Simulation summary

| Crystal | Space group | Theory | Remark | Alloy formation enthalpy from the R-3m parent compounds AgTlO2 and AgBiO2 [meV per atom] |
|---|---|---|---|---|
| Ag3Tl2BiO6 | C2/m | PBEsol | doubtful: the cell and its end members may not have kept one structure | -26.60 |